First-principles data

| crystal | symmetry | system | functional | remark | work function Φ [eV] |
|---|---|---|---|---|---|
| Ga2Zn2Sc | #139 | (100) surface, 7.8 Å thick layer | WC | - | 4.3 |
| NiPtFe4 | - | thin (110)-oriented layer, approximately 8 Å thick, indexed in the ordered unit cell, with Cu on the outermost Fe sites | HSEsol | - | 4.7 |
| GaZn2Hf2 | #65 | (110) surface, 8.0 Å thick layer | HSE06 | - | 3.7 |
| Sc4CNO2 | #139 | (100) surface, 11.2 Å thick layer | PBEsol | doubtful | 2.5 |
| RuMo2Nb3 | #65 | (010) surface, 6.7 Å thick layer | r2SCAN+SOC | - | 4.6 |
| Co8Al | I4/mmm | (101) surface, 9.4 Å film | r²SCAN | - | 4.4 |
| Zr5Ru4Ni | P4/mmm | (110) surface, 6.8 Å film | PBEsol | - | 4.3 |
| Al3ZnSc3Ge2 | #189 | (10-10) surface, 5.9 Å thick layer | HSE06 | doubtful | 3.2 |
| Mo3W6Nb2 | #12 | (110) surface, 13.2 Å thick layer | HSE06 | - | 4.4 |
| Co5GeSi4 | #83 | (110) surface, 4.5 Å thick layer | HSE06 | - | 4.5 |
| BaCo2N2 | I4/mcm | (101) surface, 5.0 Å film | PBEsol | - | 3.4 |
| Ga3Ni2Ru | #123 | (110) surface, 8.5 Å thick layer | HISS+SOC | - | 4.9 |